DFT results

| crystal | space group | case | method | remark | result |
|---|---|---|---|---|---|
| ordered In₀.₇₅Al₀.₂₅As | P-43m | Fe_In defect, atomically ordered alloy, growth limit most favourable to defect formation, iron and indium chemical potentials of -0.02 and -0.48 eV, respectively, measured from the elements | r²SCAN+rVV10 with HSE06 band edges | not checked against measurements | defect formation energy ΔHD,q (q = 0, EF = EV) 1.06 eV; defect formation energy ΔHD,q (q = -1, EF = EV) 1.86 eV; defect formation energy ΔHD,q (q = -2, EF = EV) 3.69 eV; energy of defect formation with the Fermi level at the gap centre 1.06 eV |
| bixbyite Y₂O₃ | - | K_Y defect, substitutional 8a site bonded to 6 O, mean bond length at the site 2.28 Å, chemical-potential limit that minimises the formation energy, μ_K − μ_K(elemental) = -1.83 eV, μ_Y − μ_Y(elemental) = -8.04 eV | r²SCAN with HSE06 band edges | not checked against measurements | defect formation energy ΔHD,q (q = -2, EF = EV) 6.39 eV; energy of defect formation with the Fermi level at the gap centre 0.74 eV |
| wurtzite InN | P63mc | interstitial Ni, with chemical potentials relative to the elements of -0.6 eV for Ni | r²SCAN with HSE06 band edges | an unsure finite-size correction; a lower state may be missing; not checked against measurements | defect formation energy ΔHD,q (q = +2, EF = EV) 0.97 eV; energy of defect formation with the Fermi level at the gap centre 1.65 eV |
| baddeleyite (ZrO₂) | - | Cuᵢ defect, best-case growth conditions for incorporation, μ_Cu = 0 eV with the elemental standard state as zero | r²SCAN with HSE06 band edges | a lower state may be missing; not checked against measurements | defect formation energy ΔHD,q (q = +3, EF = EV) -3.99 eV; defect formation energy ΔHD,q (q = +2, EF = EV) -2.88 eV; defect formation energy ΔHD,q (q = +1, EF = EV) -0.51 eV; defect formation energy ΔHD,q (q = 0, EF = EV) 4.11 eV; defect formation energy ΔHD,q (q = -1, EF = EV) 8.50 eV; energy of defect formation with the Fermi level at the gap centre 2.09 eV |
| zinc-blende ZnTe | - | C_Zn defect, optimal growth conditions for doping, C at 0 eV and Zn at -1.07 eV on a chemical-potential scale where the pure elements are 0 | r²SCAN+rVV10 with HSE06 band edges | an unsure finite-size correction; not checked against measurements | defect formation energy ΔHD,q (q = -3, EF = EV) 9.80 eV; defect formation energy ΔHD,q (q = -4, EF = EV) 13.03 eV |
| 4H-SiC | P63mc | Ga on Si's site, on the 2b site with 4 C neighbours at a mean 1.89 Å, in the growth that favours it most, with chemical potentials relative to the elements of 0 eV for Ga and -0.59 eV for Si | r²SCAN with HSE06 band edges | not checked against measurements | defect formation energy ΔHD,q (q = 0, EF = EV) 2.36 eV; defect formation energy ΔHD,q (q = -1, EF = EV) 2.73 eV; energy of defect formation with the Fermi level at the gap centre 1.16 eV |
| wurtzite BeO | P6₃mc | Pᵢ defect, best-case growth conditions for incorporation, μ_P = 0 eV with the elemental standard state as zero | r²SCAN with HSE06 band edges | a lower state may be missing; not checked against measurements | defect formation energy ΔHD,q (q = +1, EF = EV) 7.13 eV; defect formation energy ΔHD,q (q = 0, EF = EV) 11.41 eV; defect formation energy ΔHD,q (q = -1, EF = EV) 17.20 eV; energy of defect formation with the Fermi level at the gap centre 11.41 eV |
| zinc-blende AlAs | F-43m | interstitial Mo, in the growth that favours it most, with chemical potentials relative to the elements of -0.12 eV for Mo | r²SCAN with HSE06 band edges | a lower state may be missing; not checked against measurements | defect formation energy ΔHD,q (q = +2, EF = EV) 1.59 eV; defect formation energy ΔHD,q (q = +1, EF = EV) 2.08 eV; defect formation energy ΔHD,q (q = 0, EF = EV) 3.11 eV; energy of defect formation with the Fermi level at the gap centre 3.11 eV |
| HfZrO4 | P-1 | Gd on Hf's site, an ordered alloy, in the growth that favours it most, with chemical potentials relative to the elements of -7.92 eV for Gd and -9.21 eV for Hf | r²SCAN with HSE06 band edges | the guest's 4f shell is frozen; not checked against measurements | defect formation energy ΔHD,q (q = -1, EF = EV) 2.83 eV; energy of defect formation with the Fermi level at the gap centre 0.14 eV |
| zinc-blende ZnSe | F-43m | Au_Zn defect, optimal growth conditions for doping, Au at 0 eV and Zn at -1.44 eV on a chemical-potential scale where the pure elements are 0 | r²SCAN with HSE06 band edges | the defect may not keep this charge in a larger cell; not checked against measurements | defect formation energy ΔHD,q (q = +2, EF = EV) 1.60 eV |
| monoclinic HfO2 | P21/c | Rh on Hf's site, with the pure elements as reservoirs | HSE | a hybrid suits this metal reservoir poorly; not checked against measurements | defect formation energy ΔHD,q (q = -2, EF = EV) 15.96 eV; defect formation energy ΔHD,q (q = -3, EF = EV) 20.27 eV |
| ordered Ge₀.₂₅Si₀.₇₅ | P-4m2 | Bi_Si defect, chemically ordered alloy, 2g lattice site, coordination shell of 2 Si and 2 Ge with mean radius 2.38 Å, chemical potential limit most favourable to the defect (Bi: 0 eV, Si: 0 eV, pure elements taken as zero) | r²SCAN with HSE06 band edges + a hydrogenic model with r²SCAN's band mass | not checked against measurements | defect formation energy ΔHD,q (q = 0, EF = EV) 1.71 eV |
| ordered In₀.₁₂₅Al₀.₈₇₅N | Cm | Mg_In defect, ordered alloy, Δμ_Mg = -1.4 eV and Δμ_In = 0 eV relative to the elemental phases | r²SCAN with HSE06 band edges | not checked against measurements | defect formation energy ΔHD,q (q = -1, EF = EV) 2.24 eV; energy of defect formation with the Fermi level at the gap centre -0.02 eV |
| c-BP | - | Si_B defect, optimal growth conditions for doping, Si at -0.25 eV and B at -0.85 eV on a chemical-potential scale where the pure elements are 0 | r²SCAN with HSE06 band edges | not checked against measurements | defect formation energy ΔHD,q (q = +1, EF = EV) 0.43 eV; energy of defect formation with the Fermi level at the gap centre 1.41 eV |
| tungstenite (WS₂) | P6₃/mmc | Li_W defect, optimal growth conditions for doping, Li at -2.27 eV and W at -2.74 eV on a chemical-potential scale where the pure elements are 0 | r²SCAN+rVV10 with HSE06 band edges | not checked against measurements | defect formation energy ΔHD,q (q = +1, EF = EV) 3.65 eV; defect formation energy ΔHD,q (q = 0, EF = EV) 3.55 eV; defect formation energy ΔHD,q (q = -1, EF = EV) 3.87 eV; defect formation energy ΔHD,q (q = -2, EF = EV) 4.88 eV; energy of defect formation with the Fermi level at the gap centre 3.08 eV |
| α-Ga₂O₃ | R-3c | Zn_Ga defect, optimal growth conditions for doping, Zn at -2.65 eV and Ga at -3.53 eV on a chemical-potential scale where the pure elements are 0 | r²SCAN with HSE06 band edges + a polaron self-interaction correction | not checked against measurements | defect formation energy ΔHD,q (q = 0, EF = EV) 2.19 eV |